At the r2SCAN+rVV10 level, P63/mmc V2AlC(0001) on Pnma CuSbS2(001) shows a shortest distance across of 2.25 Å and an interface dipole of 0.02 eV.
At the r2SCAN+rVV10 with HSE06 band edges level, the Ir (111)/ML SnS junction (remark: the sheet didn't stay whole; this method failed a lab check: a barrier's change between two contacts, against spectra) shows an electron barrier of 0.95 eV and a hole barrier of 1.188 eV.
According to r2SCAN with HSE06 band edges, a crystalline Nb3MoN4/a-HfO2 stack (remark: a learned potential made the glass; doubtful) has a hole barrier of 4.175 eV.
At the r2SCAN+rVV10 level, I4/mmm In(101) on P21/c Bi2O3(010) shows a shortest distance across of 2.16 Å and an interface dipole of 0.66 eV.
At the r2SCAN+rVV10 with HSE06 band edges level, CuAlS2 (103) [I-42d] covered by CuInS2 (103) [I-42d] (remark: not checked against measurements) shows a valence offset (film less substrate) of 0.36 eV and a conduction offset (film less substrate) of -1.59 eV.
According to r2SCAN+rVV10, Mo5Si3 (100) [I4/mcm] deposited on NiSi (001) [Pnma] has a work of separation of 4.11 J/m², a shortest distance across of 2.42 Å and a contact potential of -0.17 eV.
At the DFT (r2SCAN) level, a crystalline Rh3Ir/a-Al2O3 stack, with 7 O/nm² at the interface (remark: a learned potential made the glass) shows a work function of the parted electrode of 6.219 eV and a unrelaxed work of separation of 1.271 J/m².
According to r2SCAN+rVV10 with HSE06 band edges, Co2Si (001) [Pnma] deposited on GeTe (11-20) [R3m] (remark: this method failed a lab check: a barrier's change between two metals on one substrate) has an electron barrier of 0.56 eV.